[r2SCAN on r2SCAN+rVV10 geometries] hydroxylated monoclinic HfO2(001), with 7.6 bridging OH per nm², surface Hf atom (bonded to 6 O, and to F of the adsorbate; 1.0 Å below the adsorbate-free surface's top heavy atom; Hf-O 2.00 to 2.36 Å, Hf-adsorbate F 1.97 Å) beside reacted NF3 (split into NO (with O from the slab, on O) and 3 × F (on Hf)), coverage 0.95 per nm² (remark: other products may be lower): Q_Bader of Hf (ground state) = 2.67 e, Bader charge on core-ionised Hf, counting the hole's positive charge = 2.85 e